First-principles data

Formula & Space group & System & Functional & Remark & Result \\
\hline
Zn2TaN3 & Cmc21 & (100) surface, 4.9 Å film & HISS & doubtful: it includes the strain energy of another functional's geometry & surface energy 1.14 J/m² \\
Sc$_4$P$_3$Te & P6$_3$/mmc & - & r2SCAN+SOC & - & density of states within about 0.4 eV of the Fermi level 0.269 states/eV per atom \\
Co2Ga2Ge & P-3m1 & (10-10) surface, 6.8 Å film & hybrid DFT (HSE06) & - & work function 4.59 eV \\
Mn$_2$CuGe & P4/mmm & $\mathrm{V_{Ge}}^{0}$, 32-atom host supercell & PBEsol+DMFT & - & largest lasting moment of a d shell in the paramagnet 3.315 μB; largest instantaneous moment of a d shell 3.513 μB \\
Mg7Zn & P3m1 & neutral Mg vacancy (site 3 of 3), 72-atom cell & AM05 & - & density of states within about 0.4 eV of the Fermi level 0.368 states/eV per atom \\
Ti$_4$Mo$_3$ (100) & C2/m & t$_{film}$ = 9.5 Å & DFT (PBEsol) & - & surface energy 2.69 J/m² \\
HfNbPd (100) & P4/nmm & t$_{film}$ = 6.8 Å & DFT (LDA) & doubtful: it includes the strain energy of another functional's geometry & surface energy 2.66 J/m² \\
Bi$_3$Te$_4$ & R$\bar{3}$m & free-standing 2D crystal, 1 layer thick & HSE06+D3(BJ) & - & work function 4.32 eV \\
PtNi$_3$Al$_6$ (11$\bar{2}$0) & P3m1 & t$_{film}$ = 8.1 Å & HISS & doubtful: it includes the strain energy of another functional's geometry & surface energy 1.85 J/m² \\
Ni$_2$In$_2$Bi & P3m1 & - & MACE-MPA-0 (machine-learned potential) & - & bulk modulus 71 GPa \\
Zr$_2$TiPdNi$_3$P$_4$ & Pm & - & SevenNet-l3i5 (machine-learned potential) & - & shear modulus (Hill average) 61.47 GPa; Young's modulus (Hill average) 161.8 GPa; highest zone-centre vibration of the computed cell 380.6 cm⁻¹; energy of mixing from Zr3PdNi3P4 and Ti3PdNi3P4 in the Pm structure 13.50 meV/atom; Poisson's ratio (Hill average) 0.316; longitudinal speed of sound in a polycrystal 5.934 km/s \\
YAlSn$_2$ & P4/mmm & $\mathrm{V_{Sn}}^{0}$, relative to the pure elements, supercell of 32 atoms & DFT (r2SCAN) & - & formation energy 0.54 eV \\